DFT results

According to r²SCAN+rVV10, a Si dangling bond (backed by three C) near the interface of SiO2 on the polar faces of 4H-SiC (0.8 Å into the 4H-SiC from interface 1, the Si face, (0001), of 4H-SiC against SiO2, total charge 0, reaction: Si-H + HCl → Si-Cl + H2) (remark: one path at one site in one model; not checked against measurements) has an initial state (IS) energy with the noninteracting neutral passivated defect and HCl gas molecule as the reference of 0.12 eV, a transition-state energy relative to the isolated neutral passivated site and gas-phase HCl of 1.51 eV, a ΔE of the final state (reference: passivated site alone at q = 0 and free HCl) of 0.30 eV and a reaction energy for infinitely separated reactants and products of 0.33 eV.